First-principles data

With r²SCAN+rVV10, we obtain for Gd in place of Hf at the 180° domain wall on (100) in polar orthorhombic (Pca21) Hf0.5Zr0.5O2 (with the tetragonal pattern kept and the polar layers in register, cations ordered in planes that alternate along c, charge -1, defect at (0, 0, 0) of the non-polar parent's cell, one defect per 51 Å² of wall) (remark: not checked against measurements; the two domains differ here, though by symmetry they shouldn't; uncorrected for its images' field, which can attract the wall) an energy difference between the two domains (absolute value) of 0.033 eV.